formula	case	method	change in the cell's outward dipole (after the step, with any gaseous product gone, from the surface before the step) [e Å]
bare (110) surface of GaAs	etch step (*As)2(*AsCl)GaCl → the surface without it + GaCl(g) (GaCl leaving; once the site has reacted with 1 Cl2), 1.35 nm² surface cell	r2SCAN+rVV10	0.22
OH-terminated SiO₂(101) (α-cristobalite, single silanols, 4.9 OH nm⁻²)	etch step (*O)SiF3 + HF(g) + MeOH(g) → *OH + CH3OH(g) + SiF4(g) (HF breaking the last Si-O back bond, with MeOH as the proton's relay; once the site has reacted with 2 HF), 1.63 nm² surface cell	r2SCAN+rVV10	0.27